DFT results

According to HSE06, the (11-20) surface of Co2Pd2Ni in R3m (7.8 Å film) (remark: doubtful: it includes the strain energy of another functional's geometry) has a surface energy per unit area of 1.23 J/m². At the PBEsol level, the (1 0 1) surface of CaTaGe in P4/nmm (d_slab = 14.3 Å) shows a surface energy per unit area of 1.78 J/m². According to MACE-MPA-0 (machine-learned potential), the (10-10) surface of MgYPd4Sn2 in R-3m (d_slab = 5.3 Å) has a surface energy per unit area of 0.96 J/m². According to HSE12s, the (0 1 0) surface of Cu2HgGeSSe3 in Cm (d_slab = 4.0 Å) (remark: doubtful: it includes the strain energy of another functional's geometry) has a surface energy per unit area of 0.36 J/m². According to HSE06, the (1 1 0) surface of Sc2AgGa in P4/mmm (d_slab = 11.7 Å) (remark: doubtful: it includes the strain energy of another functional's geometry) has a surface energy per unit area of 1.27 J/m². At the HSE06 level, the (110) surface of Nb2Ru3In in P4/mmm (9.0 Å film) (remark: doubtful: it includes the strain energy of another functional's geometry) shows a surface energy per unit area of 1.82 J/m². According to SOGGA, the (001) surface of ZrCoGe in Pnma (10.7 Å film) (remark: doubtful: it includes the strain energy of another functional's geometry) has a surface energy per unit area of 2.73 J/m². At the PBEsol level, the (1 1 0) surface of Pt3CuAl2 in P4/mmm (d_slab = 4.0 Å) shows a surface energy per unit area of 1.81 J/m².